Simulation summary

a-Si3N4 with 4.3 NH2/nm² and 4.3 NH/nm², reaction NH2* + toluidine → C7H8N* + NH3 (toluidine = p-toluidine), cell footprint 1.16 nm²; r2SCAN+rVV10 (remark: its edge-sharing tetrahedra may be unusually reactive; one patch of a glass that a learned potential made; the slab has a lower form); length of the new Si-N bond in the product: 1.72 Å